Crystal	System	Theory	Remark	Result
bare Ru(0001)	reaction Hf(NMe2)4 → C8H23HfN4* + H* (by C-H scission; Hf(NMe2)4 = tetrakis(dimethylamido)hafnium) at a full inhibitor layer of hexamethyldisilazane (bound by SiMe3(NHSiMe3) → Si2C6H18N* + ½ H2; 1.9 per nm²), 1.57 nm² cell	r²SCAN+rVV10	other bonds change too	d(C–H) of the reacting pair at the TS 1.62 Å; d(H–Ru) of the reacting pair at the TS 1.63 Å; d(C–Ru) of the reacting pair at the TS 2.41 Å
clean W(110) surface	reaction Mo(C6H6)2 → C12H11Mo* + H* (by C-H scission) at a full inhibitor layer of acetylacetone (enol) (bound by Hacac → C5H7O2* + ½ H2; 2.7 per nm²), supercell area of 1.48 nm²	r²SCAN+rVV10	-	d(C–H) of the reacting pair at the TS 1.50 Å; d(H–W) of the reacting pair at the TS 1.80 Å; d(C–W) of the reacting pair at the TS 2.32 Å